Simulation summary

- Mg3ZnO4 in #129: HSE06 calculated smallest direct gap 5.284 eV
- dizirconium carbide (Zr2C) in #166: PBEsol resistivity at 300 K 21.8 μΩ cm